Computed values

clean In0.5Ga0.5As(110), Br atom (bonded to In of the surface) of reacted HBr (split into Br (on In) and H (on As)), adsorbed at a surface density of 0.69 × 10¹⁴ per cm² by r2SCAN ΔSCF on r2SCAN+rVV10 geometries (remark: its lab check passed, but had no case like this; the alloy is an ordered stand-in; other products may be lower) → EB(Br 3d5/2) (adsorbate-free surface E_vac = 0, calibrated to one experimental line) 72.86 eV
(-111)-oriented monoclinic HfO2 with a bare surface, band of the symmetric N-C stretch of CH3 bonded to N (one mode per cell) at the reacting site after the step SiMe3(NMe2) → SiMe3* + NMe2*, simulation cell of 1.3 nm² by rev-vdW-DF2 (remark: the product may have lower forms) → average bond length for the stretching mode 1.482 Å
clean Mo(110), C atom (in C10H9Ni; bonded to 2 C, and to 3 Mo of the surface) of reacted NiCp2 (split into C10H9Ni (on Mo) and H (on Mo)), adsorbed at a surface density of 0.89 × 10¹⁴ per cm² by PBEsol ΔSCF on r2SCAN+rVV10 geometries (remark: not checked against measurements; other products may be lower) → XPS chemical shift of C 1s vs. C bonded to 4 H in CH4(g) (adsorbate-free surface work function added) -2.22 eV
Ni2Si (Pnma, #62), vanadium diffusing by the vacancy mechanism, at a Ni lattice site with a paired Ni vacancy, cell axes ordered b < a < c by DFT (r2SCAN) (remark: not checked against measurements; activation energies built on it missed their lab check) → migration barrier Em (∥ [010]) 1.78 eV, upper bound on the migration barrier for three-dimensional diffusion 1.97 eV, maximum saddle-point energy of the dopant-moving jumps, with the lowest dopant–vacancy pair as zero 1.38 eV
amorphous Ga-Zn oxide (Ga:Zn = 5:1), Ga atom (bonded to 5 O; 3.83 Å from the defect) at interstitial H (charge -1; as a hydroxyl; nearest metals Zn at 2.5 Å, Ga at 2.5 Å, Zn at 2.6 Å, Ga at 2.8 Å and Ga at 3.0 Å) by HSE06 on r2SCAN geometries (remark: such values missed their lab check; a learned potential made the glass; metals trap two of the electrons) → ⁷¹Ga quadrupole coupling C_Q (eQV_zz/h) 27.5 MHz
Si-I, pair made of substitutional carbon and substitutional carbon, M_tot = 1 μ_B at q = -1, M_tot = 0 μ_B at q = -2 by HISS (remark: the pair isn't bound at some charges) → ΔQ (-1/-2) 0.96 amu^½ Å, ΔR_max between charge states -1 and -2 0.11 Å
MgO (Fm-3m), N on O's site next to Ti on Mg's site, charge -1, spin 1, about C2 symmetry, nucleus: Ti with 1 N at 2.08 Å and 5 O at 2.19 to 2.20 Å, part of the defect and with the most spin by hybrid DFT (HSE06) → ∫(ρ↑ − ρ↓) dV over the atom's Voronoi cell 1.656 electrons, s-orbital spin population in the atom's PAW sphere 0.010 electrons, net p-electron spin within the atom's projector augmented-wave sphere 0.011 electrons, Nd↑ − Nd↓ in the atom's PAW sphere 1.560 electrons
MoCl5/α-cristobalite SiO2(101) with 4.9 Si–CH3 nm⁻², molecularly adsorbed at 0.61 per nm² by r2SCAN+rVV10 (remark: at best metastable, as a reacted form is lower in r2SCAN+rVV10) → Q_Bader(adsorbate), net -0.01 e, vacuum level shift upon adsorption 0.17 eV, unsigned net spin moment of the adsorbate by Hirshfeld population analysis 1.00 Bohr magnetons
wurtzite AlN(0001) thin-film capacitor with its top and bottom Pt(111) electrodes shorted together, 8 cation planes thick, fcc Pt strained to fit the film, single domain, with 1/3 O added for each outermost cation at its top interface, polarized away from the top interface by RPBE on r2SCAN+rVV10 geometries (remark: not checked against measurements; an electrode reconstructed; an interface reacted) → electric field across the film thickness (negative when opposing the polarisation) 0.8 MV/cm
orthorhombic Hf0.5Zr0.5O2(100) on amorphous SiO2, O vacancy with added 2 H (charge 0; 0.9 Å into the orthorhombic Hf0.5Zr0.5O2 from the interface; nearest its centre are H at 0.8 Å, H at 0.9 Å and Zr at 1.7 Å) in a stack by PBEsol on HSE06 geometries (remark: atoms' shifts narrowly missed their lab check; one small model of the interface; the alloy is an ordered stand-in) → defect-induced initial-state ΔEB(O 1s) for one atom at a distance of 3.2 Å from the defect center -0.04 eV, defect-induced initial-state ΔEB(O 1s) for one atom at a distance of 3.3 Å from the defect center 0.02 eV, defect-induced initial-state ΔEB(Zr 3d) for one atom at a distance of 3.3 Å from the defect center -0.09 eV, defect-induced initial-state ΔEB(Zr 3d) for one atom at a distance of 3.4 Å from the defect center -0.02 eV
MoC (P-6m2, #187), molybdenum-site vanadium by PBEsol on r2SCAN geometries (remark: not checked against measurements) → dissolution energy of V with elemental bulk V and Mo as reference states 0.12 eV
RhSi (Pnma, #62), He at a vacancy trap on the Si sublattice by r2SCAN+rVV10 on rescaled r2SCAN geometries (remark: not checked against measurements) → base-10 logarithm of the number of vacancies per host atom needed to bind half of the helium atoms at 100 °C -35.0, base-10 logarithm of the number of vacancies per host atom needed to bind half of the helium atoms at 400 °C -19.9, base-10 logarithm of the number of vacancies per host atom needed to bind half of the helium atoms at 800 °C -12.9
α-Si3N4 (P31c, #159), silicon-site magnesium, 6c Wyckoff site, 4 N neighbors, mean distance 1.73 Å by hybrid DFT (HSE06) → nearest-neighbor Mg-N distance (charge state 0) 1.88 Å, displacement of Mg from the lattice site in charge state 0 0.14 Å
In-site-doped InGaZnO4 (R3m, Nb/(Nb + In) = 6.25 at.%, N_Nb = 7.7×10²⁰ cm⁻³), Ga and Zn on distinct layers, neutral supercell dopants, host r2SCAN lattice constants, 3m site symmetry, SOC neglected by DFT (r2SCAN) (remark: not checked against measurements; another form is close in energy, and other methods may prefer it; its carriers are neither clearly free nor bound) → Nb-projected weight of the conduction-band edge 1.6 %, difference in conduction band edge energy between spin channels (minority minus majority) 0.020 eV
alpha-Al2O3 (R-3c, #167), aluminum-site nickel, M_tot = 1 μ_B at q = 0, M_tot = 2 μ_B at q = -1 by r2SCAN + one-dimensional multiphonon theory with HSE06 coupling (remark: from an extrapolated curve; other routes probably dominate; such values missed their lab check badly, and real capture can be far faster) → direct multiphonon-emission cross section for valence-band hole capture at 300 K, q = -1 1.7e-18 cm²
a Ga vacancy near the interface of HfO2 on GaN(0001), 1.6 Å into the GaN from interface 2, the N face, (000-1), of GaN against HfO2, at a site bonded to 4 N by HISS (remark: one site in one model; includes a wider rearrangement of the stack; not converged with the cell's size; the same calculation in HSE06 missed its lab check) → (+2/+1) charge transition level above the VBM of GaN 1.74 eV, (+1/0) charge transition level above the VBM of GaN 2.16 eV, (0/-1) charge transition level above the VBM of GaN 2.76 eV, (-1/-3) charge transition level above the VBM of GaN 2.97 eV
H abstraction from adsorbed BH2OC(CH3)(CHC(CH3)(O)), giving BHOC(CH3)(CHC(CH3)(O))* + H*, on Rh(100) by r2SCAN+rVV10//rev-vdW-DF2 (remark: the same calculation in rev-vdW-DF2 missed its lab check; a lower, chelated state may have been missed) → energy barrier for the surface reaction from the adsorbed initial state 0.25 eV
Ba-alloyed RP Sr5Ti4O13 (4 Sr → Ba per 2 f.u.), lowest arrangement found, stress-free, space group Fmm2, the ideal Ruddlesden-Popper cell's axes a ≤ b, single domain at 0 K and fixed strain by DFT (LDA) (remark: the same calculation in r2SCAN+rVV10 missed its lab check; functionals disagree on how polar it is; seems to include a switch that may be irreversible; the cell is polar, so this may be a frozen ferroelectric's response) → b-axis large-signal dielectric constant κ for a ±1 MV/cm field swing 177, change in b-axis polarization from 0 to 1 MV/cm, for the stiffer sign of the field 12.20 μC/cm2, energy storage density at 1 MV/cm along b, in the stiffer direction 4.56 J/cm³, b-axis polarisation at 1 MV/cm relative to zero field (softer sense) 18.96 μC/cm2, b-axis energy storage density (ESD) at 1 MV/cm in the softer sense 4.64 J/cm³
clean rutile TiO2(110), ordered monolayer of the thiol C11H22S (R-SH → RS* + H*, R = undec-10-enyl, H* on a surface anion), areal density 5.23 nm⁻², 2-molecule supercell by BEEF-vdW on rev-vdW-DF2 geometries (remark: not checked against measurements; sensitive to the slab's thickness; not every molecule is bonded to the surface; protons moved, so the layer isn't quite the equation's product) → energy change per molecule on reaction of the gas with the uncoated surface (negative if energy is released) -0.92 eV
Cu at the coincidence interface of Mo(001) with TiN(001), substituting for Mo 1.6 Å from the interface plane, one solute atom per 0.79 nm², matched at 8:9 surface cells, rotated by 45°, TiN strained by -0.7% and -0.7% by DFT (r2SCAN) (remark: not checked against measurements; an idealized interface, with no sites tried inside the TiN) → segregation energy relative to a substitutional site in bulk Mo (negative = favorable segregation) -0.85 eV
NiSi (Pnma), As-As pair (As on Si's site), MnP type structure, 96-site supercell, 2.80 Å apart, on lattice sites 2.65 Å apart, sharing 2 host neighbours by RPBE on rescaled r2SCAN geometries (remark: not checked against measurements) → binding energy (positive for attraction) 0.014 eV
first TS of acid hydrolysis of the Si–O bond of Si(OH)3–OSi(OH)3 (SiO2 cluster model) with H3O⁺ in aqueous solution, 6 further explicit waters, etchant at 1 mol/L, associative path; at this point: Si-O forms by ωB97M-V/SMD//B3LYP-D4 → WBI of the Si–O bond to the leaving group 0.68, central Si atomic charge (IAO) 1.90 e, leaving O atom charge (IAO) -1.02 e, Wiberg index for the partially formed Si-O bond 0.27
reaction Ru(C2H5)Cp(CO)2* → Ru(cyclo[CCHCHCHCH])(C2H5)(CO)2* + H* on Ru(10-15) precovered with 4.1 C2H5 per nm², A = 1.69 nm² by optB88-vdW//rev-vdW-DF2 (remark: the same calculation in rev-vdW-DF2 missed its lab check on clean surfaces' barriers; the barrier may be far too high, as the path may not begin at the reactant's lowest pose; any barrier to entering the layer is left out) → saddle-point energy with respect to the gaseous reactant -1.18 eV
the gas-phase dissociative ionization e⁻ + YCl2(NMe2) → YCl(NMe2)⁺ + Cl + 2 e⁻ by PBE0-D3(BJ)//ωB97X-D3(BJ) (remark: not checked against measurements) → thermochemical threshold Eth(0 K) 11.06 eV